SiF4 adsorbed on Si(110), with one H on each top Si atom, coverage 0.80 per nm², intact by r2SCAN+rVV10 -> E_def,surf 0.00 eV, adsorbate strain energy (distortion/interaction analysis) 0.00 eV, E_int between the deformed adsorbate and surface -0.19 eV, nonlocal correlation contribution to the adsorption energy (dispersion) -0.13 eV, ΔE_ZPE on adsorption 0.01 eV, top harmonic vibrational wavenumber of the adsorbate 1022 1/cm
GaF3(01-12) at its fivefold site, reaction Ga(dmae)2* + F* → Ga vacancy + GaF(dmae)2(g) (dmae = 2-dimethylaminoethoxide) at a top Ga atom (originally bonded to 5 F), 2.01 nm² cell by r2SCAN+rVV10 (remark: not checked against measurements; a state may be metastable) -> ΔE_des of the etch product 5.93 eV